{"compound": "monoclinic Mo₂S₇SeSn₂", "space_group": "Pm, #6", "method": "vdW-DF-cx", "DOS within ~0.4 eV of E_F [states/eV per atom]": 0.355}
{"compound": "Ga₂MnS₄", "system": "atomically thin sheet", "method": "PBE", "DOS within ~0.4 eV of E_F [states/eV per atom]": 0.310, "degree of spin polarisation around E_F [%]": 12.54, "largest atomic spin magnetic moment [μB]": 3.888}
{"compound": "HfTaS3Se", "space_group": "P3m1", "system": "Nb substituting for Hf, 1 in 4", "method": "PBE+D3(BJ)", "DOS within ~0.4 eV of E_F [states/eV per atom]": 0.393}
{"compound": "L12 NiPt₃", "space_group": "Pm3̄m, #221", "system": "neutral Ni monovacancy (V(Ni)), 32-atom cell", "method": "PBEsol", "DOS within ~0.4 eV of E_F [states/eV per atom]": 1.432, "degree of spin polarisation around E_F [%]": -26.17, "total spin magnetic moment of the cell [μB]": 7.6, "largest atomic spin magnetic moment [μB]": 0.716}
{"compound": "monoclinic C₂Ge₃Si₅", "space_group": "Cm, #8", "method": "LDA", "DOS within ~0.4 eV of E_F [states/eV per atom]": 0.092}
{"compound": "trigonal CGeSi₂", "space_group": "P3m1, #156", "system": "neutral C-on-Si antisite defect (C(Si)) (3-fold site), 36-atom cell", "method": "r²SCAN+D3(BJ)", "DOS within ~0.4 eV of E_F [states/eV per atom]": 0.247}
{"compound": "NiSe", "space_group": "R3m", "system": "neutral Se-on-Ni antisite, 30-atom cell", "method": "PBEsol", "DOS within ~0.4 eV of E_F [states/eV per atom]": 0.580}
{"compound": "rhombohedral Al₄C₅HfZr", "space_group": "R3m, #160", "system": "P-on-C substitution (P(C)) (site 4 of 5), 1 in 15", "method": "PBEsol", "DOS within ~0.4 eV of E_F [states/eV per atom]": 0.136}
{"compound": "trigonal CoCuNi", "space_group": "P3m1, #156", "system": "Fe-on-Co substitution (Fe(Co)), 11.1% Fe", "method": "PBE", "DOS within ~0.4 eV of E_F [states/eV per atom]": 1.054, "degree of spin polarisation around E_F [%]": -64.38, "total spin magnetic moment of the cell [μB]": 20.9, "largest atomic spin magnetic moment [μB]": 2.717}
{"compound": "AlAg3", "space_group": "Pm-3m", "method": "optB88-vdW", "DOS within ~0.4 eV of E_F [states/eV per atom]": 0.303, "G_VRH [GPa]": 25.18, "modulus of elasticity (Hill average) [GPa]": 69.14, "Poisson's ratio (Hill)": 0.373, "longitudinal sound speed in the polycrystalline material [km/s]": 3.855, "polycrystalline transverse sound velocity [km/s]": 1.736}
{"compound": "cubic C₄NbTa₃", "space_group": "Pm3̄m, #221", "method": "optB88-vdW", "DOS within ~0.4 eV of E_F [states/eV per atom]": 0.335}
{"compound": "tetragonal Fe₅Ni₄Pt", "space_group": "P4/mmm, #123", "method": "r²SCAN", "DOS within ~0.4 eV of E_F [states/eV per atom]": 0.652, "degree of spin polarisation around E_F [%]": -55.12, "largest atomic spin magnetic moment [μB]": 3.050}